DFT results

Cu2ZnSiSe4 (I-4)
functional: DFT (r2SCAN)
volume: 21.1 Å³ per atom

YScO2Se (P3m1)
functional: DFT (r2SCAN)
volume: 15.8 Å³ per atom